DFT results

revPBE run on V2NbTa2C5 (Immm), (001) surface, 7.7 Å film finished: density of states within about 0.2 eV of the Fermi level = 0.494 states/eV per atom
rev-vdW-DF2 run on Pt2GeSi (Pmc21) finished: density of states within about 0.2 eV of the Fermi level = 0.246 states/eV per atom